Computed values

At the r²SCAN level, hexagonal ZrTaAs2 (#187) shows a density of 9.145 g cm⁻³, an average distance from each atom to its closest neighbor of 2.635 Å, an a-axis length of 3.789 Å, a unit-cell edge length c of 12.33 Å and a mean distance between the tantalum site and the 6 closest atoms of 2.637 Å.
According to PBEsol, trigonal Ba3Cu2Cd2As4 (#164) has a density of 6.363 g cm⁻³, an average distance from each atom to its closest neighbor of 2.789 Å, an a-axis length of 4.384 Å, a unit-cell edge length c of 16.68 Å and a mean distance between the copper site and the 3 closest atoms of 2.531 Å.
At the HSE06 level, LiCuIn2Te4 (I-4) shows a density of 5.301 g cm⁻³, an average distance from each atom to its closest neighbor of 2.683 Å, an a-axis length of 6.333 Å, a unit-cell edge length c of 12.66 Å, an average distance d_avg from Cu to the 4 nearest atoms of 2.623 Å and an average distance d_avg from Li to the 4 nearest atoms of 2.734 Å.
At the r²SCAN level, tetragonal Y2CuZnP2O2 (#115) shows a density of 5.244 g cm⁻³, an average distance from each atom to its closest neighbor of 2.314 Å, an a-axis length of 3.822 Å, a unit-cell edge length c of 8.687 Å and a mean distance between the phosphorus site and the 4 closest atoms of 2.409 Å.
At the r²SCAN level, orthorhombic ordered Sn0.75Si0.25 (#51) shows a density of 5.128 g cm⁻³, an average distance from each atom to its closest neighbor of 2.685 Å, an a-axis length of 4.438 Å, a b of 4.437 Å, a unit-cell edge length c of 12.64 Å and a mean distance between the tin site and the 4 closest atoms of 2.751 Å.
According to r²SCAN, rhombohedral Ba2MgAl2O6 (#166) has a density of 4.606 g cm⁻³, an average distance from each atom to its closest neighbor of 1.920 Å, an a-axis length of 5.777 Å, a unit-cell edge length c of 16.80 Å and an average distance d_avg from Al to the 3 nearest atoms of 1.689 Å.
According to r²SCAN, Tl3In2Cl2Br3 (Cm) has a density of 5.432 g cm⁻³, an average distance from each atom to its closest neighbor of 3.235 Å, an a-axis length of 15.40 Å, a b of 4.649 Å, a unit-cell edge length c of 11.30 Å and a lattice angle β of the conventional cell of 119.4 °.
At the HSE06+D3 level, Li2HfCl6 (P-31m) shows a density of 3.233 g cm⁻³, an average distance from each atom to its closest neighbor of 2.469 Å, an a-axis length of 6.311 Å, a unit-cell edge length c of 6.032 Å and a mean distance between the chlorine site and the 3 closest atoms of 2.518 Å.
According to HSE06, FrMnBr2Cl (Cmcm) (remark: not the ground state) has a density of 4.590 g cm⁻³, an average distance from each atom to its closest neighbor of 2.867 Å, an a-axis length of 7.801 Å, a b of 13.45 Å, a unit-cell edge length c of 6.527 Å and an average distance d_avg from Cl to the 2 nearest atoms of 2.521 Å.
According to r²SCAN, CuInS2 (R3m) has a density of 4.738 g cm⁻³, an average distance from each atom to its closest neighbor of 2.352 Å, an a-axis length of 3.919 Å, a unit-cell edge length c of 19.17 Å and a shortest interatomic distance involving Cu of 2.303 Å. Experiment gives CuInS2 (chalcopyrite, I-42d) a density of 4.75 g/cm³.
At the r²SCAN level, WAlSe2S2 (Cmmm) shows a density of 5.792 g cm⁻³, an average distance from each atom to its closest neighbor of 2.396 Å, an a-axis length of 7.872 Å, a b of 9.058 Å, a unit-cell edge length c of 3.481 Å and an average distance d_avg from S to the 3 nearest atoms of 2.347 Å.
At the r²SCAN level, Rb3NaI4 (Cmmm) shows a density of 3.517 g cm⁻³, an average distance from each atom to its closest neighbor of 3.502 Å, an a-axis length of 10.20 Å, a b of 14.37 Å, a unit-cell edge length c of 5.071 Å and a mean distance between the sodium site and the 6 closest atoms of 3.424 Å.
At the r²SCAN level, monoclinic Na2ZnSnSe3S (#8) shows a density of 3.760 g cm⁻³, an average distance from each atom to its closest neighbor of 2.508 Å, an a-axis length of 7.974 Å, a b of 8.092 Å, a unit-cell edge length c of 7.882 Å and a lattice angle β of the conventional cell of 119.9 °.
At the r²SCAN level, monoclinic Mg6TeS5 (#8) shows a density of 2.473 g cm⁻³, an average distance from each atom to its closest neighbor of 2.474 Å, an a-axis length of 7.083 Å, a b of 12.30 Å, a unit-cell edge length c of 7.078 Å and a lattice angle β of the conventional cell of 109.2 °.
At the r²SCAN level, orthorhombic ordered In0.25Ga0.5Al0.25P (#25) shows a density of 3.892 g cm⁻³, an average distance from each atom to its closest neighbor of 2.386 Å, an a-axis length of 3.931 Å, a b of 7.871 Å, a unit-cell edge length c of 5.586 Å and an average distance d_avg from P to the 4 nearest atoms of 2.414 Å.
At the r²SCAN level, Au3AsSe4 (P-43m) shows a density of 7.941 g cm⁻³, an average distance from each atom to its closest neighbor of 2.533 Å, an a-axis length of 5.899 Å and a mean distance between the gold site and the 4 closest atoms of 2.569 Å.
At the rVV10 level, hexagonal ZrMoSe2Te2 (#187) shows a density of 6.475 g cm⁻³, an average distance from each atom to its closest neighbor of 2.767 Å, an a-axis length of 3.579 Å, a unit-cell edge length c of 13.88 Å and a mean distance between the zirconium site and the 6 closest atoms of 2.910 Å.
According to HSE06, Na4H4TeS3 (Cm) has a density of 2.400 g cm⁻³, an average distance from each atom to its closest neighbor of 1.885 Å, an a-axis length of 12.81 Å, a b of 4.797 Å, a unit-cell edge length c of 8.556 Å and a lattice angle β of the conventional cell of 122.6 °.
At the HSE06 level, orthorhombic LiGaSeS (#24) shows a density of 3.602 g cm⁻³, an average distance from each atom to its closest neighbor of 2.363 Å, an a-axis length of 5.654 Å, a b of 5.783 Å, a unit-cell edge length c of 10.59 Å and an average distance d_avg from S to the 4 nearest atoms of 2.374 Å.
At the r²SCAN level, YAgSeS (P3m1) (3 + 3 superlattice) shows a density of 5.154 g cm⁻³, an average distance from each atom to its closest neighbor of 2.634 Å, an a-axis length of 4.104 Å, a unit-cell edge length c of 20.40 Å, an average distance d_avg from S to the 4 nearest atoms of 2.677 Å and an average distance d_avg from Se to the 4 nearest atoms of 2.757 Å.
According to r²SCAN+D3(BJ), TiMo2S5Se (P3m1) has a density of 4.762 g cm⁻³, an average distance from each atom to its closest neighbor of 2.423 Å, an a-axis length of 3.242 Å, a unit-cell edge length c of 18.35 Å and a mean distance between the titanium site and the 6 closest atoms of 2.408 Å.
At the r²SCAN level, monoclinic VPd2Ni2 (#12) shows a density of 9.977 g cm⁻³, an average distance from each atom to its closest neighbor of 2.542 Å, an a-axis length of 8.294 Å, a b of 3.582 Å, a unit-cell edge length c of 5.944 Å and a lattice angle β of the conventional cell of 134.1 °.
At the PBEsol level, monoclinic Ba2Cu3Al (#8) shows a density of 5.638 g cm⁻³, an average distance from each atom to its closest neighbor of 2.651 Å, an a-axis length of 11.22 Å, a b of 4.284 Å, a unit-cell edge length c of 7.856 Å and a lattice angle β of the conventional cell of 129.8 °.
At the r²SCAN level, hexagonal LiCu6Ge (#187) shows a density of 8.032 g cm⁻³, an average distance from each atom to its closest neighbor of 2.538 Å, an a-axis length of 5.113 Å, a unit-cell edge length c of 4.209 Å and a mean distance between the lithium site and the 12 closest atoms of 2.566 Å.